| Crystal | Space group | Functional | Remark | net magnetization [μB/atom] |
|---|---|---|---|---|
| CaLaAl3O7 | P21 | r2SCAN meta-GGA | - | 0.00 |
| cubic Cs16LiAg7Nd8Br48 | Fm-3m, No. 225 | HSEsol | 4f moments left out | 0.00 |
| cubic BaPt intermetallic | Fm-3m, No. 225 | r2SCAN meta-GGA | - | 0.00 |
| Sr2FeO3F | P4/nmm | r²SCAN+U | - | 0.00 |
| RaCaTi2O6 | P4/mmm | HSE06 hybrid DFT | - | 0.00 |
| orthorhombic Y2CuSe (yttrium copper selenide) | Cmcm, No. 63 | r2SCAN meta-GGA | - | 0.00 |
| tetragonal NaRu2Ga2C (sodium ruthenium gallium carbide) | P4/mmm, No. 123 | r2SCAN meta-GGA | - | 0.00 |
| triclinic CaGe2O5 | - | HSE06 hybrid DFT | - | 0.00 |
| tetragonal WOF4 (tungsten oxytetrafluoride) | I4, No. 79 | r²SCAN+rVV10 | - | 0.00 |
| monoclinic Zn17RhW18N36 (zinc rhodium tungsten nitride) | C2/m, No. 12 | r2SCAN meta-GGA | the magnetic order is undecided | 0.01 |
| orthorhombic Zr2Ni3As3 (zirconium nickel arsenide) | Pnma, No. 62 | r2SCAN meta-GGA | - | 0.00 |
| tetragonal TiNi2 intermetallic | I4/mmm, No. 139 | r2SCAN meta-GGA | - | 0.00 |